First-principles data

Within r²SCAN+rVV10//rev-vdW-DF2, the cleavage of surface-bound acetylacetonate into adsorbed CH3C(O)CHC(CH2)O and one hydrogen adatom on the (111) face of Mo (acac: acetylacetonate) (remark: not checked against measurements) is found to have a reaction energy E_rxn, non-interacting separate adsorbates of -0.50 eV.

Within r²SCAN on r²SCAN+rVV10 geometries, substitutional Si_Hf defect at the (110) 180° domain wall of Pca2_1 Hf0.5Zr0.5O2 (with the tetragonal pattern reversed and the polar layers in register, cations ordered in planes that alternate along c, charge 0, defect at (0.5, 0.5, 0) of the non-polar parent's cell, one defect per 74 Å² of wall, wall moving with oxygen crossing the cation plane) (remark: not checked against measurements; depends on the cell's width) is found to have an E_b of the pristine domain wall (same wall area) of 0.262 eV.

splitting of CH2C(C)C(CH2)O* into co-products CH2CO* and CH2CC* on the (10-11) face of ruthenium was studied in rev-vdW-DF2 (remark: not checked against measurements), where its reaction energy E_rxn, non-interacting separate adsorbates equals -0.21 eV.

polar orthorhombic (Pca21) ZrO2 with La on 6.25% of the cation sites, Ge on 3.12% of the cation sites and compensating vacancies on 1.56% of the O sites (stress-free, one quasi-random Zr29La2GeO63 cell, single domain, axis 1 the long one and 3 along the polarization as counted from fluorite) was studied in r²SCAN+rVV10 (remark: not checked against measurements), where its piezoelectric coefficient e33 equals -1.12 C/m², its piezoelectric coefficient e31 equals -1.00 C/m², its piezoelectric coefficient e32 equals -1.36 C/m², its piezoelectric coefficient e15 equals 0.22 C/m² and its piezoelectric coefficient e24 equals 0.64 C/m².

Within r2SCAN meta-GGA, an In atom (bonded to 6 O; 3.46 Å from the defect) at an O vacancy holding one H (charge -1; as H on metal; the missing O was bonded to 2 In and 2 Zn; nearest metals Ga at 1.6 Å, In at 1.6 Å, Zn at 2.1 Å, Ga at 3.2 Å and Zn at 3.4 Å) in amorphous mixed oxide of indium, gallium and zinc in the atomic proportions 3:1:1 (remark: such values missed their lab check, which had only other elements; a learned potential made the glass; it may ionize in a larger cell; metals trap two of the electrons, and in HSE06 such forms are almost never as stable as charge +1) is found to have a nuclear quadrupole interaction constant C_Q(¹¹⁵In) of -238 MHz and an electric-field-gradient (EFG) asymmetry η of 0.39.

A free-standing 0.46 nm thick (111) film of Mo3Al [Pm-3n] (7 atomic layers, both faces Al-terminated) was studied in PBEsol + non-self-consistent spin-orbit coupling on rescaled r²SCAN geometries, where its N(E_F) equals 0.986 states/(eV atom).

The reaction NH2* + Si(OH)(OtBu)3 → C12H27O4Si* + NH3 (Si(OH)(OtBu)3 = tris(tert-butoxy)(hydroxy)silane) on amorphous Si3N4 with 4.3 NH2 and 4.3 NH per nm² (1.16 nm² cell) was studied in r²SCAN+rVV10 (remark: this method missed its lab check on barriers; a lower path may exist; crowded by its periodic images; its edge-sharing tetrahedra may be unusually reactive; one patch of a glass that a learned potential made; the slab has a lower form), where its transition-state energy relative to the adsorbed state equals 1.16 eV and its E_TS relative to the separated reactants equals -0.28 eV.

Within r2SCAN meta-GGA, an O vacancy filled by one H in amorphous In-Ga-Zn oxide, In:Ga:Zn atomic ratio 4:2:3 (H bound to In/Zn at 1.80/1.85 Å, q = 0, no O closer to H than the one at 2.80 Å) (remark: a learned potential made the glass) is found to have a Bader net charge on hydrogen of -0.41 e.

InAs:Ge (F-43m, N_Ge = 5.6×10²⁰ cm⁻³, 3.12% of In sites) (periodically repeated neutral impurity, at the pure host's r2SCAN+rVV10 lattice constants, SOC not included) was studied in TASK on r²SCAN geometries (remark: the same calculation in HSE06 missed its lab check), where its computed ΔE_g (undoped host, same electron density, jellium background) equals -0.020 eV.

the reaction IrOI(g) + e⁻ → IrI⁺(g) + O(g) + 2e⁻ was studied in B2GP-PLYP-D3(BJ)//ωB97X-D3(BJ) (remark: not checked against measurements; a ground state's spin is unsure), where its thermochemical threshold E_th(0 K) equals 13.59 eV.

An O atom (bonded to 1 In and 2 Ga; to 1 In, 2 Ga and 1 Zn without the defect; 2.70 Å from the defect) at interstitial H (charge +1; as a hydroxyl; nearest metals Ga at 2.3 Å, Ga at 2.6 Å, In at 2.7 Å, Ga at 2.9 Å and Ga at 3.1 Å) in a-InGaZnO4 (low density, 4.75 g/cc) was studied in HSE06 on r²SCAN geometries (remark: such values missed their lab check; a learned potential made the glass; includes a lasting rearrangement of the glass), where its ¹⁷O quadrupolar coupling constant C_Q equals 4.91 MHz.

Within PBE0-D3(BJ)//ωB97X-D3(BJ), the ionizing collision of an electron with a free TiOBr molecule producing TiBr + O⁺ + 2e (remark: not checked against measurements) is found to have a thermochemical threshold E_th(0 K) of 20.60 eV.

Within LAK, Sr2Au6Ga3 [R-3c] (r2SCAN structure) is found to have a ρλ along the a axis at constant λ of 26.5 ×10⁻¹⁶ Ω m², a ρλ along the c axis at constant λ of 35.2 ×10⁻¹⁶ Ω m² and a product of bulk resistivity and electron mean free path ρ_0λ (constant λ, conductivity averaged over directions) of 28.9 ×10⁻¹⁶ Ω m².

Within HSE06 on r²SCAN geometries, an O atom (bonded to 1 In and 2 Ga at 1.81 to 2.10 Å) in amorphous mixed oxide of indium, gallium and zinc in the atomic proportions 1:4:1 (quenched, defect-free, sample ID 1) (remark: such values missed their lab check; a learned potential made the glass) is found to have a ¹⁷O quadrupolar coupling constant C_Q of 5.84 MHz.

An O atom (bonded to 3 In and 1 Ga; 3.06 Å from the defect) at interstitial H (charge -1; as H on metal; nearest metals In at 1.8 Å, Ga at 2.1 Å, In at 2.3 Å, Ga at 3.3 Å and In at 3.4 Å) in amorphous In-Ga oxide (In:Ga = 1:1) was studied in r2SCAN meta-GGA (remark: such values missed their lab check; a learned potential made the glass; usually not the lowest form at this charge; the sign means little, as η is near 1), where its ¹⁷O quadrupolar coupling constant C_Q equals 1.70 MHz and its electric-field-gradient (EFG) asymmetry η equals 0.99.

the gas-phase ion-pair formation e⁻ + AlMe2(iBu) → AlMe(iBu)⁺ + CH3⁻ + e⁻ was studied in B2GP-PLYP-D3(BJ)//ωB97X-D3(BJ) (remark: not checked against measurements), where its thermochemical threshold E_th(0 K) equals 9.29 eV.